Simulation summary

At the PBE level, WMoO4 (Cmmm) (ε_[010] = -0.75%, uniaxial) shows a lowest optical phonon at the zone centre (negative if imaginary) of 135.6 cm⁻¹.

According to optB88-vdW, Hf2Ti2C3N (R3m) has a volume of 11.1 Å³ per atom.